Calculated properties

According to r2SCAN + spin-orbit coupling, La2CoNi3P4 [P-4m2] has a local orbital moment on La for spin quantisation along the c axis of -0.006 Bohr magnetons and an orbital moment per La atom (M ∥ a) of -0.005 Bohr magnetons. At the r2SCAN + spin-orbit coupling level, CoNi₈Cu₂ [C2/m] shows a m_orb(Co) for M ∥ [0.36 0 1] of 0.086 Bohr magnetons. According to r2SCAN + spin-orbit coupling, Ti3Co2Rh [P4/mmm] has an anisotropy constant K of 0.076 MJ/m³, a magnetic anisotropy energy (MAE) of 0.020 meV per magnetic atom, an anisotropy field of 0.55 T, a hardness parameter κ of 0.90 and a theoretical limit of the magnetic energy product (BH)_max of 24 kJ/m³. According to HSE06, LiSrMnBr₆ [P312] has a max. abs. magnetic moment per Mn atom (within atomic spheres) of 4.21 Bohr magnetons. According to r²SCAN, Ir-193 Moessbauer spectrometry of La₃IrPt [C2/m] has a Mössbauer quadrupole splitting of iridium of -1.71 mm/s, a Vzz at the Ir nucleus of -10.0 ×10²¹ V/m² and a (Vxx − Vyy)/Vzz at the Ir site of 0.81. At the r2SCAN with HSE06 band edges level, W_{Ta} in 1:2 ordered perovskite Ba₃MgTa₂O₉ (in the growth that favours it most) (remark: further charges may be stable) shows a formation energy ΔEf with the Fermi level at the center of the bandgap of -0.81 eV. According to r2SCAN + spin-orbit coupling, Sc₆Fe₂Sn [Immm] has an anisotropy constant K of 0.0048 MJ/m³ and a magnetic anisotropy energy (MAE) of 0.0028 meV per magnetic atom. At the r2SCAN + spin-orbit coupling level, HfCoB₄ [Cmmm] shows an anisotropy constant K of 0.17 MJ/m³ and a magnetic anisotropy energy (MAE) of 0.054 meV per magnetic atom. At the r2SCAN + spin-orbit coupling level, YCr4Fe8 [I4/mmm] shows a local orbital moment on Y for spin quantisation along the c axis of -0.005 Bohr magnetons. At the HSE06 + spin-orbit coupling level, Ti₂FeNiSb₂ [R3m] shows an undoped a-axis Seebeck coefficient at 900 K of 210 uV/K and a Sc (undoped, 900 K) of 305 uV/K. At the r²SCAN level, Ta4NbRh [Cmmm] shows a lowest plasmon excitation energy of 14.91 eV. At the r2SCAN+rVV10 shifted to the HSE06 gap level, C₁₅H₁₁AgCl₃N₅O₃ [P1̄] shows a lowest photon energy with direct absorption coefficient α_dir ≥ 10 μm⁻¹ of 4.17 eV. At the r2SCAN+rVV10 level, PtP₂S₆ [C2] shows a root-mean-square displacement of platinum atoms along a at 298 K of 0.072 Å, an rms displacement u_rms of Pt along [010] at T = 298 K of 0.073 Å, a r.m.s. amplitude of thermal vibration of Pt along the c-axis at T = 298 K of 0.096 Å, a root-mean-square displacement of phosphorus atoms along a at 298 K of 0.081 Å, an rms displacement u_rms of P along [010] at T = 298 K of 0.082 Å and a r.m.s. amplitude of thermal vibration of P along the c-axis at T = 298 K of 0.100 Å. At the r2SCAN+U+rVV10 level, NaMnIBr₂ [P2₁/m] shows an effective mass of holes in the b direction of 0.37 m0. At the r2SCAN+rVV10 level, Sn2GeSe3 [P3m1] shows a shear modulus of 19.0 GPa and a universal elastic anisotropy (AU) of 6.0. At the r2SCAN+U level, Eu₄OI₆ [P6₃mc] shows a Curie temperature of 7.3 K, a molecular-field ordering temperature of 15 K, a Weiss constant θ of 15 K, a magnon bandwidth W of 1.9 meV, a spin-wave stiffness coefficient of 1.8 meV Å² and an exchange constant A of 0.05 pJ/m. At the r²SCAN level, Zn₄MnSe₅ [Cm] shows a one-dimensional rms displacement of Zn atoms at 0 K of 0.049 Å, a one-dimensional rms displacement of Mn atoms at 0 K of 0.051 Å and a one-dimensional rms displacement of Se atoms at 0 K of 0.043 Å. At the r2SCAN + spin-orbit coupling level, Ni₃Ir [Cmmm] shows an anisotropy constant K of 2.36 MJ/m³, a magnetic anisotropy energy (MAE) of 0.23 meV per magnetic atom, an anisotropy field of 9.3 T, a hardness parameter κ of 2.71 and a theoretical limit of the magnetic energy product (BH)_max of 80 kJ/m³. According to r²SCAN, Sr₃Ir₄Sn₄ [I4̄3m] has a Vzz at the Ir nucleus of -4.49 ×10²¹ V/m² and a (Vxx − Vyy)/Vzz at the Ir site of 0.00. According to r2SCAN shifted to the HSE06 gap, KFeTiS3 [Cmcm] has a refractive index at 589 nm of 1.96. According to r2SCAN + spin-orbit coupling, RuPd₂Pt₈ [C2/m] has an anisotropy constant K of 0.53 MJ/m³, a magnetic anisotropy energy (MAE) of 0.55 meV per magnetic atom, an anisotropy field of 3.8 T, a hardness parameter κ of 2.31 and a theoretical limit of the magnetic energy product (BH)_max of 25 kJ/m³. According to r2SCAN + spin-orbit coupling, Mn₃Ni₁₂Ge [P4/mmm] has an anisotropy constant K of 0.033 MJ/m³ and a magnetic anisotropy energy (MAE) of 0.0036 meV per magnetic atom. According to r2SCAN+rVV10 with HSE06 band edges, Mo0.5W0.5Te2 on BiTeI (remark: unreliable, as it has next to no gap; this method failed a lab check: barrier for holes) has a valence band lineup (bottom layer measured from the top layer) of -1.349 eV. At the r²SCAN level, Y₄PtZn [F4̄3m] shows a Vzz at the Pt nucleus of 40.2 ×10²¹ V/m² and a (Vxx − Vyy)/Vzz at the Pt site of 0.00. At the GW (G0W0@r2SCAN) level, wurtzite-stannite Cu₂HgGeS₄ [Pmn2₁] shows a calculated bandgap of 1.0 eV. As measured, it has a band gap of 1.6 eV (high-temperature orthorhombic). At the r²SCAN level, Ir-193 Moessbauer spectrometry of Zr₃NiIr₂Zn₂Al [Amm2] shows a Mössbauer quadrupole splitting of iridium of 5.36 mm/s, a Vzz at the Ir nucleus of 34.6 ×10²¹ V/m² and a (Vxx − Vyy)/Vzz at the Ir site of 0.15. At the r2SCAN with HSE06 band edges level, La_{W} in RbLaW₂O₈ [C2/m] (site 4h at 0 0.34 0.5, in the growth that favours it most) shows a defect formation energy of the 0 charge state for EF at the valence band edge of 4.87 eV, a defect formation energy of the -2 charge state for EF at the valence band edge of 9.57 eV and a defect formation energy of the -3 charge state for EF at the valence band edge of 12.17 eV. According to r²SCAN, MgNb₄O₁₀ [P1] has a root-mean-square displacement of oxygen atoms along a at 298 K of 0.076 Å, an rms displacement u_rms of O along [010] at T = 298 K of 0.077 Å and a r.m.s. amplitude of thermal vibration of O along the c-axis at T = 298 K of 0.078 Å. According to r²SCAN, Sr₂Ir₂Sn [C2/c] has a Vzz at the Ir nucleus of -10.2 ×10²¹ V/m² and a (Vxx − Vyy)/Vzz at the Ir site of 0.87. At the r2SCAN+rVV10 level, RbRhIrSb2 [I-4m2] shows a Vzz at the Ir nucleus of 10.6 ×10²¹ V/m², a (Vxx − Vyy)/Vzz at the Ir site of 0.00, an absolute value of eQV_zz/h at the iridium nucleus of 209 MHz and a highest Ir NQR frequency of 105 MHz. At the HSE06 + spin-orbit coupling level, SrMgGe [Pnma] shows a Sc (undoped, 300 K) of 132 uV/K. According to r2SCAN + spin-orbit coupling, Co6AlGe [P4/mmm] has an anisotropy constant K of -0.042 MJ/m³ and a magnetic anisotropy energy (MAE) of -0.0041 meV per magnetic atom.